Computed values

Bi3CsS5 in Pnma by HSE06 → calculated band-gap energy 1.99 eV
Au(AsF6)2 in P-1 by r2SCAN+rVV10 → average QTAIM charge of Au 1.32 e, average QTAIM charge of As 3.24 e, average QTAIM charge of F -0.65 e